compound, space group, system, theory, energy relative to the unstrained cell [meV/atom], "mean in-plane stress, positive in tension [GPa]"
red mercury(II) iodide, -, under biaxial strain of -2.4% in the (001) plane, PBE+D3(BJ), 3.075, -0.531
CdZnBe10O12, P1, under biaxial strain of +2% in the (010) plane, MACE-MPA-0 (machine-learned potential), 6.276, 6.005